r2SCAN+rVV10 run on pristine W(110), O atom (bonded to 3 W of the surface) of reacted NO (split into N (on W) and O (on W)), 0.88 nm⁻² coverage (remark: other products may be lower) finished: shortest O–W bond length to the surface = 2.04 angstrom, longest adsorbate–surface O–W bond = 2.08 angstrom, height above the topmost non-hydrogen atom of the adsorbate-free surface = 1.2 angstrom
rev-vdW-DF2 run on Cl2 adsorbed on bare Rh(111), coverage 1.01 per nm², reacted: split into 2 × Cl (on Rh), 1 Cl-Cl bond opened finished: shortest Cl_ads–Rh_surf bond distance = 2.42 angstrom
transition-state theory on ωB97M-V//r2SCAN+rVV10 run on amorphous TiO2 film surface with an areal OH density of 4.1/nm², reaction C5H13O3Si* + H* → C5H14O3Si at a full inhibitor layer of trimethoxy(propyl)silane (bound by Si(nPr)(OMe)3 + H* → SiC5H13O2* + CH4O; 2.0 per nm²), 1.46 nm² supercell (remark: r2SCAN+rVV10 missed its lab check on layers' densities and losses; one patch of a glass that a learned potential made; with estimated vibrations) finished: Arrhenius activation energy E_a,f of the forward step, T = 250 °C = 0.85 eV, 250 °C rate constant in the forward direction, as log10(k/s⁻¹) = 5.0, log10 of the backward rate constant (s⁻¹) at 250 °C = 12.8, Arrhenius activation energy for desorption of the gaseous product at 250 °C = 1.99 eV, 250 °C desorption rate constant of the gaseous product, as log10(k/s⁻¹) = 1.0
ωB97X-D3(BJ) run on gaseous SiMeI2⁻, singlet, anion of: diiodo(methyl)silicon finished: R_Si–C = 1.922 angstrom, distance from central Si to ligand I = 2.597 angstrom, C–Si–I angle = 95 degrees, bond angle ∠(I–Si–I) = 99 degrees
PBEsol ΔSCF on r2SCAN geometries run on diamond cubic Si, carbon-nitrogen pair (C_i–N_Si), charge +1, atom: N with 3 Si at 1.70 to 1.80 Å, part of the defect (remark: such values missed their lab check; one k-point can split like atoms by about 0.3 eV) finished: N 1s binding energy minus that of nitrogen substituting for silicon in charge state -1 = 0.68 eV
LC-ωPBE-D3(BJ)/SMD//B3LYP-D4 run on aqueous cleavage of the Si-F bond of Si(OSiH3)(OH)2-F (a cluster model of fluorinated SiO2) by acid hydrolysis with H3O⁺, 3 extra explicit H2O, [etchant] = 1 M, associative pathway (remark: this method missed its lab check; the change with temperature is unreliable; probably too high, as the hydronium must stay beside the bond) finished: lg(k/s⁻¹) per bond from Eyring theory at 80 °C and c(etchant) = 1 mol/L = -4.1, lg(k/s⁻¹) per bond from Eyring theory at 160 °C and c(etchant) = 1 mol/L = -3.0
rev-vdW-DF2 run on Si in place of one Rh atom 0.8 Å below the Si-terminated MnP-type RhSi(011) surface, axes b < a < c (remark: this method missed its lab check on pure metals; metastable, as a structure with a displaced host atom lies lower) finished: formation energy of substitutional Si on the Rh site (referenced to the elemental solids) = 1.84 eV
r2SCAN run on InGaZnO4 (P2/m), oxygen-tungsten pair (O_i–W_In), ordered Ga and Zn rows, Q = +3, sites and coordination: In (6 × O at 2.17–2.23 Å) and O (1 × Ga at 1.94 Å + 3 × In at 2.21–2.23 Å) (remark: such values missed their lab check) finished: ΔE_B(O 1s) w.r.t. perfect bulk (initial-state approx., 1 atom, 2.8 Å from defect center) = 1.80 eV, ΔE_B(O 1s) w.r.t. perfect bulk (initial-state approx., 1 atom, 3.1 Å from defect center) = 1.57 eV, ΔE_B(O 1s) w.r.t. perfect bulk (initial-state approx., 1 atom, 3.2 Å from defect center) = 0.88 eV, ΔE_B(O 1s) w.r.t. perfect bulk (initial-state approx., 1 atom, 4.1 Å from defect center) = 0.72 eV, ΔE_B(O 1s) w.r.t. perfect bulk (initial-state approx., 1 atom, 5.9 Å from defect center) = 1.28 eV, ΔE_B(O 1s) w.r.t. perfect bulk (initial-state approx., 1 atom, 6.0 Å from defect center) = 1.37 eV
harmonic transition-state theory on RPBE//rev-vdW-DF2 run on the reaction CNH2* → CNH* + H* on Al/Rh-terminated RhAl(110) (remark: a much lower path may exist) finished: log10 of the forward rate constant in s⁻¹ at 200 °C = 0.0, log10 of the forward rate constant in s⁻¹ at 300 °C = 2.3, log10 of the forward rate constant in s⁻¹ at 400 °C = 3.9, 300 °C reverse rate constant per site at unit coverages, log10(k/s⁻¹) = -2.1
PBEsol on r2SCAN+rVV10 geometries run on perovskite SrTiO3 supercell of 8 formula units with 1 Sr replaced by Bi and another 1 by Li, lowest-energy configuration found, zero stress, space group P4mm, pseudocubic axes with a ≤ b ≤ c (remark: not checked against measurements) finished: mean Z*_aa(O) = -3.11 e, average Z*_bb(O) = -3.11 e, average dynamical effective charge of oxygen in the c direction = -2.76 e
transition-state theory on HSE06-D3(BJ)//r2SCAN+rVV10 run on beta-Si3N4 (0001) with 6.0 OH and 6.0 NH groups per nm², reaction O-H* + Ru(tmm)(CO)3 → O-Ru(CO)3(tmm·H)* (Ru(tmm)(CO)3 = tricarbonyl(trimethylenemethane)ruthenium), 1.50 nm² surface unit cell, gas-phase pressure of 10 Pa (remark: r2SCAN+rVV10 missed its lab check on sticking probabilities; a lower path may exist; the product can fall back, so it assumes a further step that takes 1 s; the slab has a lower form) finished: base-10 logarithm of the per-site net rate in s⁻¹ at 150 °C, assuming no competing reactions = -10.2, base-10 logarithm of the per-site net rate in s⁻¹ at 250 °C, assuming no competing reactions = -10.0, base-10 logarithm of the per-site net rate in s⁻¹ at 350 °C, assuming no competing reactions = -10.7, base-10 logarithm of the per-site net rate in s⁻¹ at 450 °C, assuming no competing reactions = -11.1
PBEsol + non-self-consistent spin-orbit coupling on rescaled r2SCAN geometries run on NbP (I41md), free-standing [100] nanowire (d = 0.78 nm), periodic Nb5P5 cell of 10 atoms, current parallel to the wire, at 300 K (remark: not checked against measurements) finished: ballistic-limit conductance (chemical potential shift Δμ = -0.2 eV) = 4.43 G₀, ballistic-limit conductance (chemical potential shift Δμ = -0.1 eV) = 2.73 G₀, ballistic-limit conductance (chemical potential shift Δμ = +0.1 eV) = 3.97 G₀, ballistic-limit conductance (chemical potential shift Δμ = +0.2 eV) = 4.01 G₀
RPBE//r2SCAN+rVV10 run on Cu(110) surface carrying 2.8 adsorbed iodine atoms per nm², with no termination before adsorption, removal of one surface atom as CuI(g), 0.72 nm² surface cell (remark: not checked against measurements; an upper bound) finished: energy of removal at the most favourable site found, using surface ligands where any are needed = 2.87 eV
rev-vdW-DF2 run on pristine Ru(0001), ordered monolayer of the carboxylic acid C5H10O2 (R-COOH → RCOO* + ½ H2, R = butyl), 2-molecule cell, 4.54 molecules/nm² (remark: this kind of calculation missed its lab check; such tilts were far too large) finished: avg. tail tilt vs. surface normal = 51.5 degrees
RPBE ΔSCF on r2SCAN+rVV10 geometries run on Mo(110)-(2×1) with 0.5 ML of O in threefold hollow sites, Cl atom (bonded to Hf; one of 2 alike) of intact adsorbed HfCl4, 0.89 nm⁻² coverage (remark: its lab check passed, but had no case like this; at best metastable, as a reacted form is lower) finished: Cl 2p3/2 core-electron binding energy (CEBE) from E_F on a scale anchored to one measured line = 198.65 eV
PBEsol ΔSCF on r2SCAN+rVV10 geometries run on dehydrated a-SiO2 surface carrying free OH groups (1.4 per nm²) alongside strained, exposed Si atoms, O atom (in C7H5CoO2; bonded to C; accepting an H bond from O) of reacted CoCp(CO)2 (inserted into a surface Si-O bond), 0.69 nm⁻² coverage (remark: its lab check passed, but had no case like this; one small patch, and a learned potential made the glass; the surface is metastable, as it has a lower form; other products may be lower) finished: O 1s XPS binding energy referred to the vacuum level of the surface before adsorption and calibrated to a single measured peak = 539.47 eV, O 1s core-level shift with respect to the substrate line = 1.30 eV
harmonic transition-state theory on r2SCAN+rVV10//rev-vdW-DF2 run on reaction Al(acac)(CH3)* → Al(CH3)* + acac* on Al-terminated RuAl(100), acac: acetylacetonate (remark: the same calculation in rev-vdW-DF2 missed its lab check on barriers) finished: log10 of the forward rate constant in s⁻¹ at 200 °C = -11.6, log10 of the forward rate constant in s⁻¹ at 300 °C = -7.1, log10 of the forward rate constant in s⁻¹ at 400 °C = -3.9, 300 °C reverse rate constant per site at unit coverages, log10(k/s⁻¹) = 13.1
HSE06 run on sapphire (Al2O3), nitrogen interstitial defect, charge +1, spin 1, about C1 symmetry, nucleus: O with 4 Al at 1.89 to 1.99 Å, 2.47 Å from the atom with the most spin (remark: a lower, rearranged state exists; the ground state is unsure) finished: PAW-sphere p spin population of the atom = 0.030 electrons
HISS run on holes self-trapped as a peroxide in the +2 charge state in amorphous indium zinc oxide (In:Zn atomic ratio 1:2), on atoms within a few Å of an O site at the top of the valence band, originally bonded to Zn at 1.99 Å, In at 2.12 Å, In at 2.41 Å, Zn at 2.49 Å (remark: a learned potential made the glass; not checked against measurements, and a related check on crystals missed; one site in one model) finished: charge-state transition level (2+/0) under the CBM = 1.78 eV, charge-state transition level (2+/0) referenced to the VBM = 1.05 eV
r2SCAN-D4//ωB97X-D3(BJ) run on e + MoOF4 → F + MoOF3+ + 2e (dissociative ionization, gas phase) (remark: not checked against measurements) finished: E_th (thermochemical, 0 K) = 13.59 eV
HSE06 run on ZnTe (F-43m), zinc-site tin (remark: spin-orbit coupling matters here, and is left out) finished: charge-state transition level (2+/+) referenced to the VBM = 0.73 eV, charge-state transition level (2+/+) under the CBM = 1.60 eV, charge-state transition level (+/0) referenced to the VBM = 1.03 eV, charge-state transition level (+/0) under the CBM = 1.30 eV
RPBE on rescaled rev-vdW-DF2 geometries run on P in place of one Co atom 3.8 Å below the Co/Si-terminated CoSi2(110) surface (remark: the same calculation in rev-vdW-DF2 missed its lab check on pure metals) finished: substitution energy ΔE_sub (P source: PH3 gas minus 3/2 H2, Co sink: bulk ferromagnetic Co) = 1.73 eV
r2SCAN+rVV10 run on Hf-substituted rutile TiO2 (1 Hf_Ti per 8-f.u. cell), (110) epitaxial film at a biaxial misfit strain of 0%, C2/m phase (remark: not checked against measurements; for one orientation of the dopants) finished: strain energy relative to the unstrained cell = 0.0 meV per formula unit, mean in-plane stress σ_∥ (tension positive) = 0.0 GPa
binary-encounter-Bethe (BEB) theory on Hartree-Fock orbitals with an ωB97M-V threshold run on gaseous [AlMe2(OiPr)]2, name: isopropoxodimethylaluminium dimer (remark: not checked against measurements) finished: total ionisation cross section σ_ion for 10 eV electrons = 0.183 Å², total ionisation cross section σ_ion for 12 eV electrons = 0.813 Å², total ionisation cross section σ_ion for 15 eV electrons = 3.29 Å², total ionisation cross section σ_ion for 20 eV electrons = 11.0 Å², total ionisation cross section σ_ion for 30 eV electrons = 22.7 Å², total ionisation cross section σ_ion for 50 eV electrons = 32.6 Å²
PBEsol + Boltzmann transport with a constant relaxation time run on TlMo3Te3 (P63/m), r2SCAN structure (remark: the same calculation in r2SCAN missed its lab check on Hall coefficients for a constant mean free path; without dispersion, so weakly bound layers or chains may lie too far apart; its Fermi surface is small, so slight doping could change this greatly; a component's sign depends on the scattering that is assumed; so anisotropic that a polycrystal's value can lie far from the mean; numerically unsure, as it hardly conducts in one direction) finished: ordinary R_H at 295 K (H ∥ a, low-field limit, negative if electron-like) = 52.0 ×10⁻¹⁰ m³/C, low-field ordinary Hall coefficient R_H at 295 K for B ∥ c = -734 ×10⁻¹⁰ m³/C, ordinary R_H at 295 K (low-field limit, directional average, negative if electron-like) = -210 ×10⁻¹⁰ m³/C
RPBE on rescaled rev-vdW-DF2 geometries run on one ruthenium atom replacing a host atom 3.4 Å beneath the (100) face of ferromagnetic nickel (remark: the same calculation in rev-vdW-DF2 missed its lab check on pure metals) finished: substitution energy of Ru for Ni relative to solid Ru and ferromagnetic bulk Ni = 0.47 eV, segregation energy relative to the equivalent site 5.2 Å below the surface (negative if this site is favored) = 0.04 eV
r2SCAN run on Ge-I, tin-silicon pair (Sn_Ge–Si_Ge), at the measured lattice, charge 0, atom: Sn with 1 Si at 2.55 Å and 3 Ge at 2.58 Å, part of the defect finished: ground-state Bader charge of Sn = 0.28 e
r2SCAN+rVV10 run on an O vacancy near the interface of amorphous Al2O3 on amorphous InGa3Zn2O8, 1.7 Å into the amorphous InGa3Zn2O8 from interface 2, total charge 0, reaction: the O vacancy + H2 → 2 H on its cations (remark: one path at one site in one model; more than one step, with one saddle converged; not checked against measurements) finished: apparent reaction barrier measured from the isolated neutral site and gaseous H2 = 1.46 eV
TASK on r2SCAN+rVV10 geometries run on 2H-MoS2 (P63/mmc) with Nb on 12.5% of the Mo sites (2.3×10²¹ cm⁻³), bulk layered crystal, periodic array of neutral dopants, at the undoped r2SCAN+rVV10 lattice, no spin-orbit coupling (remark: not checked against measurements) finished: number of mobile holes per impurity atom = 1
ωB97M-V//ωB97X-D3(BJ) run on gas-phase dissociation SiH3(hfac) → SiH3 + hfac, hfac: hexafluoroacetylacetonato (remark: not checked against measurements) finished: bond dissociation energy at 0 K = 4.18 eV
PBE0-D3(BJ)//ωB97X-D3(BJ) run on gaseous Fe(CO)3(SMe2), name: tricarbonyl(dimethyl sulfide)iron (remark: not checked against measurements; a ground state's spin is unsure) finished: first vertical ionization energy = 7.03 eV, IE_ad = 6.53 eV, vertical electron affinity = 0.69 eV, electron affinity E(optimized neutral) − E(optimized anion) = 1.24 eV
LDA run on polar orthorhombic (Pca21) ZrO2 with Ba on 3.12% of the cation sites and compensating vacancies on 1.56% of the O sites, (111) film at -1% biaxial strain, one quasi-random Zr31BaO63 cell, uniform polarization reversal with oxygen crossing the cation planes, through Pbcm (remark: the same calculation in r2SCAN+rVV10 missed its lab check; real films switch at far lower fields) finished: ideal coercive field from the steepest point of the switching energy profile, forward = 16.7 MV/cm, E_c,int from the path's maximum slope, backward direction = 15.5 MV/cm